| Compound | Space group | Case | Functional | Remark | Result |
|---|---|---|---|---|---|
| TaV2N3 | P-6m2 | - | DFT-r2SCAN | doubtful | mean density of states in a window of roughly ±0.2 eV centred on E_F 0.090 states/eV per atom |
| La2Ni2GaAs | Imm2 | +1.5% biaxial strain parallel to (001) | WC | - | mean density of states in a window of roughly ±0.2 eV centred on E_F 0.648 states/eV per atom |
| Hf2TiIrSi4 | Pm | - | DFT-PBEsol | - | mean density of states in a window of roughly ±0.2 eV centred on E_F 0.455 states/eV per atom |
| Ru9Pt | P-6m2 | -1.5% biaxial strain parallel to (10-10) | DFT (LDA) | - | mean density of states in a window of roughly ±0.2 eV centred on E_F 0.845 states/eV per atom |
| ordered W0.5Mo0.5Ge0.5Si1.5 | Amm2 | uniaxial strain ε = -1.5% along [010] | optB88-vdW | doubtful | mean density of states in a window of roughly ±0.2 eV centred on E_F 0.123 states/eV per atom |
| PbZnSSe | Amm2 | - | DFT-PBE | - | mean density of states in a window of roughly ±0.2 eV centred on E_F 0.270 states/eV per atom; mean carrier speed at the Fermi energy 3.549 10⁵ m/s |
| VReS2Te2 | P-6m2 | -0.75% biaxial strain parallel to (0001) | rev-vdW-DF2 | - | mean density of states in a window of roughly ±0.2 eV centred on E_F 0.684 states/eV per atom; strain energy 1.048 meV per atom; half-trace of the in-plane stress tensor (compression negative) -1.321 GPa |
| TaInS2 | P-6m2 | +1.5% uniaxial strain along [1-100], other dimensions held | DFT-PBEsol | - | mean density of states in a window of roughly ±0.2 eV centred on E_F 0.318 states/eV per atom; mean carrier speed at the Fermi energy 5.053 10⁵ m/s; strain energy 1.911 meV per atom; uniaxial stress (+ tensile, − compressive) 2.288 GPa |
| Mg2ScTa | Pmm2 | -1% biaxial strain parallel to (001) | DFT-PBEsol | - | mean density of states in a window of roughly ±0.2 eV centred on E_F 1.012 states/eV per atom; strain energy 1.058 meV per atom; half-trace of the in-plane stress tensor (compression negative) -0.807 GPa |
| MgAl | Pm-3m | - | DFT-PBE | - | mean density of states in a window of roughly ±0.2 eV centred on E_F 0.372 states/eV per atom; E − E(CuPt-type) 34.75 meV per atom |
| ZrRuNiSi2 | I-4m2 | - | SCAN | - | mean density of states in a window of roughly ±0.2 eV centred on E_F 0.426 states/eV per atom |
| CoNiSi | F-43m | lattice fixed to that of PtNiSi | DFT-r2SCAN | - | mean density of states in a window of roughly ±0.2 eV centred on E_F 1.058 states/eV per atom; mean carrier speed at the Fermi energy 3.126 10⁵ m/s; spin polarization ratio near the Fermi energy -59.14 %; maximum atom-resolved spin moment 1.929 μB |
| Zr5C2N3 | C2/m | - | DFT-PBE | - | mean density of states in a window of roughly ±0.2 eV centred on E_F 0.280 states/eV per atom |
| Rh6PbGe | P-6m2 | - | DFT-PBEsol | - | mean density of states in a window of roughly ±0.2 eV centred on E_F 0.849 states/eV per atom |
| Ag2NiSn | F-43m | -1.5% uniaxial strain along [001] | DFT-PBEsol | - | mean density of states in a window of roughly ±0.2 eV centred on E_F 0.416 states/eV per atom; mean carrier speed at the Fermi energy 8.031 10⁵ m/s; strain energy 0.490 meV per atom; uniaxial stress (+ tensile, − compressive) -0.313 GPa |
| Co2PtCu4 | R3m | -3.6% biaxial strain in the (0001) plane | LDA (VWN) | - | mean density of states in a window of roughly ±0.2 eV centred on E_F 0.769 states/eV per atom; spin polarization ratio near the Fermi energy -55.17 %; maximum atom-resolved spin moment 1.602 μB |
| GeSi2C2 | R3m | - | PW91 | - | mean density of states in a window of roughly ±0.2 eV centred on E_F 0.130 states/eV per atom |
| SrCaCo4As4 | C2/m | - | DFT-PBEsol | - | mean density of states in a window of roughly ±0.2 eV centred on E_F 0.621 states/eV per atom; spin polarization ratio near the Fermi energy 17.15 %; maximum atom-resolved spin moment 0.623 μB |
| Nb3S4Se2 | - | 2D slab | DFT-PBE | - | mean density of states in a window of roughly ±0.2 eV centred on E_F 0.764 states/eV per atom |
| Ca3La3Sn2 | Pmmm | -4.5% biaxial strain parallel to (001) | PBE+D3(BJ) | - | mean density of states in a window of roughly ±0.2 eV centred on E_F 0.991 states/eV per atom |
| Pt2Ge | P63/mmc | - | LAK | - | mean density of states in a window of roughly ±0.2 eV centred on E_F 0.464 states/eV per atom |
| TiMo2S6 | - | 2D slab | DFT-PBEsol | - | mean density of states in a window of roughly ±0.2 eV centred on E_F 0.230 states/eV per atom |
| SbGaSeTe2 | R3m | - | DFT (LDA) | - | mean density of states in a window of roughly ±0.2 eV centred on E_F 0.185 states/eV per atom |
| BaAg2Ga | R-3m | - | DFT-r2SCAN | - | mean density of states in a window of roughly ±0.2 eV centred on E_F 0.507 states/eV per atom |